* Br2Cl2CuK2 (Fmmm): r2SCAN+rVV10 shifted to the HSE06 gap calculated onset energy in excess of the band gap E_g 0.18 eV, lowest photon energy with direct absorption coefficient α_dir ≥ 10 μm⁻¹ 2.57 eV, direct contribution to the absorption coefficient at 589 nm 0.00 per μm, photovoltaic efficiency limit of a 0.5 μm film from direct optical transitions 6.8 %